Simulation summary

We ran r2SCAN meta-GGA on Sr3Pd2Ga in Pnma and found that its resistivity times mean free path along worst axis is 43.3 ×10⁻¹⁶ Ω m². We ran r²SCAN+rVV10 on GdBiOSe2 in P4/nmm and found that its largest spin moment within a sphere is 6.86 μB. When C6H6Cl2FeN2S2 in C2/c is calculated with r²SCAN+rVV10, the electron density of states mass is 14 m_e, the effective density of conduction states at 300 K is 1.3e+21 per cm³, the distance to the next conduction band of its spin is 0.00 eV, the hole density of states mass is 21 m_e, the effective density of valence states at 300 K is 2.4e+21 per cm³ and the distance to the next valence band of its spin is 0.00 eV. We ran r2SCAN meta-GGA on La2AuGe3 in Fmmm and found that its energy of formation is -0.88 eV per atom. When Ca2Pt4CuAs3 in P-4m2 is calculated with r2SCAN meta-GGA, the interband ε2 (0.5 eV) is 36, the interband ε2 (0.75 eV) is 21, the interband ε2 (1 eV) is 19, the interband ε2 (1.25 eV) is 17, the interband ε2 (1.5 eV) is 18 and the interband ε2 (2 eV) is 15. We ran r²SCAN with spin–orbit coupling on Na2S in P63/mmc and found that its valence spin splitting is 0.00 meV, its valence spin splitting coefficient α is 0.00 eV Å, its conduction spin splitting is 0.00 meV and its conduction spin splitting coefficient α is 0.00 eV Å. When Cs3Cr2O8H in C2/c is calculated with r2SCAN meta-GGA, the hole mass (along a) is 7.5 m_e and the hole mass (along b) is 34 m_e. We ran r2SCAN meta-GGA on HfTiZn4 in F-43m and found that its electrons per atom (filled shells, Hf 5d) is 3.7, its band centre from the Fermi level (filled shells, Hf 5d) is -1.99 eV, its electrons per atom (filled shells, Ti 3d) is 3.1, its band centre from the Fermi level (filled shells, Ti 3d) is -1.23 eV, its electrons per atom (filled shells, Zn 3d) is 9.9 and its band centre from the Fermi level (filled shells, Zn 3d) is -7.56 eV. We ran r2SCAN meta-GGA on L12 Fe3Al in Pm-3m and found that its reflectance (450 nm) is 55 %, its reflectance (550 nm) is 62 %, its reflectance (633 nm) is 70 % and its reflectance (650 nm) is 70 %. We ran r2SCAN meta-GGA on Nb2W3Mo6 in C2/m and found that its states at the Fermi level is 0.48 per eV per atom. We ran r2SCAN meta-GGA on Cr3Rh3S8 in P-1 and found that its largest spin moment within a sphere is 2.93 μB. We ran HSE06 hybrid DFT on C4H21NO6 in P21/m and found that its computed band gap is 6.13 eV. We ran HSE06 hybrid DFT on C12H13BF2O4 in P-1 and found that its computed least direct gap is 3.52 eV and its computed band gap with spin-orbit coupling is 3.49 eV. We ran HSE06 hybrid DFT on LaTa3O9 in C2/m and found that its computed band gap is 3.83 eV. Experiment gives LaTa3O9 (perovskite) a band gap of 3.87 eV. When Ti4Nb4Ir in I4/mmm is calculated with r2SCAN meta-GGA, the reflectance (450 nm) is 55 %, the reflectance (550 nm) is 59 %, the reflectance (633 nm) is 63 % and the reflectance (650 nm) is 63 %. We ran r2SCAN meta-GGA on TiPtGa2 in P4/mmm and found that its computed band gap with spin-orbit coupling is 0.00 eV. When Ag2Te2O5 in Ima2 is calculated with r²SCAN+rVV10, the electrons per atom (filled shells, O 2p) is 5.0 and the band centre from the valence band top (filled shells, O 2p) is -3.59 eV. When CuPdCl4 in P-1 is calculated with r²SCAN+rVV10, the electron density of states mass is 6.7 m_e, the effective density of conduction states at 300 K is 4.4e+20 per cm³, the distance to the next conduction band of its spin is 0.63 eV, the hole mass is 2.7 m_e, the hole density of states mass is 3.0 m_e and the effective density of valence states at 300 K is 1.3e+20 per cm³. When YbRuB4 in Pbam is calculated with r2SCAN meta-GGA, the electrons per atom (filled shells, Yb 5d) is 2.0, the band centre from the Fermi level (filled shells, Yb 5d) is -4.96 eV, the electrons per atom (filled shells, Yb 4f) is 13.5, the band centre from the Fermi level (filled shells, Yb 4f) is -0.78 eV, the electrons per atom (filled shells, Ru 4d) is 7.0 and the band centre from the Fermi level (filled shells, Ru 4d) is -3.33 eV. We ran r2SCAN meta-GGA on Ti4SiB in P4/mcc and found that its electrons per atom (filled shells, Ti 3d) is 2.9, its band centre from the Fermi level (filled shells, Ti 3d) is -1.15 eV, its electrons per atom (filled shells, Si 3p) is 3.1, its band centre from the Fermi level (filled shells, Si 3p) is -3.31 eV, its electrons per atom (filled shells, B 2p) is 2.7 and its band centre from the Fermi level (filled shells, B 2p) is -2.29 eV. When K9BiP4S16 in P2_12_12 is calculated with r²SCAN+rVV10 shifted to the HSE06 gap, the refractive index at long wavelengths is 2.13, the electronic permittivity is 4.52, the refractive index at 589 nm is 2.23, the birefringence at long wavelengths is 0.076, the birefringence at 589 nm is 0.101 and the Abbe number is 13. When AgZn2AlSe4 in I-42m is calculated with r2SCAN meta-GGA, the field gradient Vzz (Ag) is 2.50 ×10²¹ V/m², the field gradient's asymmetry (Ag) is 0.00, the field gradient Vzz (Zn) is 1.07 ×10²¹ V/m², the field gradient's asymmetry (Zn) is 0.00, the quadrupole coupling size (Zn) is 3.15 MHz and the highest NQR line (Zn) is 0.944 MHz. We ran r²SCAN+rVV10 on Ca4Bi2N in I4/mmm and found that its resistivity times mean free path along worst axis is 45.5 ×10⁻¹⁶ Ω m². We ran r2SCAN meta-GGA on YMgPd2 in Fm-3m and found that its electrons per atom (filled shells, Y 4d) is 2.1, its band centre from the Fermi level (filled shells, Y 4d) is -2.67 eV, its electrons per atom (filled shells, Pd 4d) is 9.4 and its band centre from the Fermi level (filled shells, Pd 4d) is -3.26 eV.